Calculated properties

When HfPdAu in I4mm is calculated with r²SCAN, the heat of formation is -0.81 eV/atom.

We ran PBEsol on Zr6Ge2N in P-31m and found that its theoretical E_g is 0.00 eV.